AlGa3P2As2 in R3m, No. 160 / MACE-MPA-0 (machine-learned potential) / volume per atom: 22.1 Å³/atom
Zn4Sn4PNAs6 in P1, No. 1 / r2SCAN / volume per atom: 23.2 Å³/atom